Computed values

Calculations on the (100) surface of B5N4P (I-4) (9.0 Å film) with mBEEF (remark: doubtful: it includes the strain energy of another functional's geometry) yield a surface energy of 2.97 J/m².

Calculations on a neutral Se monovacancy (V_Se) (site 3 of 4) in ordered InTe₀.₁₂₅S₀.₃₇₅Se₀.₅ (Pm, no. 6) (simulation box of 32 atoms) with N12 yield a computed widest gap near the Fermi level of 0.429 eV and a computed gap between filled and empty levels of 0.429 eV.